Calculated properties

LDA run on Pb3Se4Sn (R-3m), ε_biax = -3% in the (0001) plane, all other strains zero finished: computed energy band gap = 0.00 eV
OFR2 run on AlInN2 (P3m1), ε_biax = +1% in the (11-20) plane, all other strains zero finished: energy difference ΔE with respect to the unstrained lattice = 3.899 meV atom⁻¹, average in-plane stress (tensile positive) = 3.909 GPa
PBEsol run on Sr2Cd2SiGe (P4mm), on the lattice of Sr2Mg2SiGe finished: electronic DOS in a window of about ±0.2 eV centered on the Fermi energy = 0.214 states/eV per atom, c-axis Drude plasma frequency = 0.919 eV
HSE06 run on AlPd2SrTi (I-4m2) finished: computed energy band gap = 0.00 eV